At the PBE+D3(BJ) level, TaW₂MoSe₈ (P3m1) ((0001) in-plane biaxial strain of -3.6%, no out-of-plane cell relaxation) shows a mean distance to the nearest neighbour of 2.527 Å, a shortest distance from Se to its first shell of neighbours of 2.511 Å and a longest distance from Se to its first shell of neighbours of 2.555 Å.
At the DFT (LDA) level, PtPdNi₂Ge₄ (Pm) (under +1.5% shear between [100] and [010]) shows a mean distance to the nearest neighbour of 2.366 Å, a shortest distance from Ge to its first shell of neighbours of 2.305 Å and a longest distance from Ge to its first shell of neighbours of 2.788 Å.
According to DFT-PBE, Ti₃P₂S₃ (P6̄2m) ((0001) in-plane biaxial strain of -1.5%, no out-of-plane cell relaxation) has a mean distance to the nearest neighbour of 2.416 Å, a shortest distance from P to its first shell of neighbours of 2.659 Å and a longest distance from P to its first shell of neighbours of 2.659 Å.
At the DFT-PBE level, Au5Sn (R32) (-4.5% uniaxial strain along [1-100], other dimensions held) shows a mean distance to the nearest neighbour of 2.846 Å, a shortest distance from Sn to its first shell of neighbours of 2.852 Å and a longest distance from Sn to its first shell of neighbours of 2.979 Å.
At the DFT-r2SCAN level, SnV₂CGe₂ (I4̄m2) (constrained to the SnSi₂CGe₂ lattice) shows a mean distance to the nearest neighbour of 2.247 Å and a mean distance from the V site to its 2 nearest neighbours of 1.936 Å.
According to DFT-PBEsol, cubic ReO₃ (Pm3̄m) (+2% strain along the [001] axis, no transverse cell relaxation) has a mean distance to the nearest neighbour of 1.893 Å, a shortest distance from Re to its first shell of neighbours of 1.884 Å and a longest distance from Re to its first shell of neighbours of 1.921 Å.
According to DFT-PBEsol, a sheet of GeSc2Te4 has a mean distance to the nearest neighbour of 2.823 Å, a height between the outermost atoms of 10.73 Å, a lattice constant a of 4.021 Å and a mean distance from the Sc site to its 6 nearest neighbours of 2.897 Å.
According to DFT-PBEsol, PdNiSi₂ (Pmc2₁) (+2% strain along the [001] axis, no transverse cell relaxation) has a mean distance to the nearest neighbour of 2.337 Å, a shortest distance from Pd to its first shell of neighbours of 2.408 Å and a longest distance from Pd to its first shell of neighbours of 2.837 Å.
According to PBE+D3(BJ), Sn2SSe3 (C2/m) (+2% biaxial strain in the (100) plane, other dimensions held) has a mean distance to the nearest neighbour of 2.701 Å, a shortest distance from Se to its first shell of neighbours of 2.738 Å and a longest distance from Se to its first shell of neighbours of 2.761 Å.
According to DFT-PBEsol, an atomically thin sheet of TaNbO₄ has a mean distance to the nearest neighbour of 2.017 Å, a height between the outermost atoms of 2.351 Å, a lattice constant a of 2.920 Å, a lattice constant b of 5.147 Å and a mean distance from the O site to its 3 nearest neighbours of 2.068 Å.
According to DFT-PBE, Ta₃Nb₄N₇ (I4/mmm) ((001) in-plane biaxial strain of -3%, no out-of-plane cell relaxation) has a mean distance to the nearest neighbour of 2.145 Å, a shortest distance from Nb to its first shell of neighbours of 2.150 Å and a longest distance from Nb to its first shell of neighbours of 2.349 Å.
According to DFT-PBEsol, Ba4Ti3O10 (Cmce) (+2.4% uniaxial strain along [010], other dimensions held) has a mean distance to the nearest neighbour of 2.127 Å, a shortest distance from Ba to its first shell of neighbours of 2.711 Å and a longest distance from Ba to its first shell of neighbours of 2.975 Å.